r2SCAN run on tetragonal Sm₂Re₃Si₅ (samarium rhenium silicide) (P4/mnc, No. 128) finished: states at Fermi level with spin-orbit coupling = 0.36 per eV per atom
r2SCAN run on orthorhombic TlNdAg₂S₃ (thallium neodymium silver sulfide) (Pnma, No. 62) finished: mean Bader charge (Tl) = 0.61 e, mean Bader charge (Ag) = 0.36 e, mean Bader charge (Nd) = 1.95 e, mean Bader charge (S) = -1.09 e